Task: estimate the hybrid DFT (HSE06) result for monoclinic CuNiGe<sub>2</sub>O<sub>6</sub> in C2/c, monoclinic.
Answer: calculated least direct gap 3.59 eV